Simulation summary

| crystal | symmetry | system | functional | highest principal lattice thermal conductivity at room temperature from the Peierls–Boltzmann equation with the HSE06 hybrid functional [W/m-K] | isotopically pure mean κL at room temperature (HSE06, BTE) [W/m-K] | τ_4ph⁻¹/τ_tot⁻¹ for heat-carrying phonons at room temperature (HSE06, Boltzmann equation) [%] | thermal-conductivity-weighted median phonon mean free path at room temperature from HSE06 BTE calculations [nm] | HSE06 lattice thermal conductivity in the a direction at room temperature from the phonon BTE [W/m-K] | HSE06-BTE κl ∥ b at room temperature [W/m-K] |
|---|---|---|---|---|---|---|---|---|---|
| Cd8Te7S | F-43m | temperature: 300 | HSE06 | 4.48 | 4.53 | 22.0 | 151.5 | 4.48 | 4.48 |